HSE06 hybrid DFT run on three-coordinated O vacancy next to the Al dopant in the polar phase of HfO2 (Δμ(O) = −3 eV) finished: ionic relaxation energy for the first excess electron = 1.18 eV, U (correlation energy) = 0.237 eV, Eb = 1.33 eV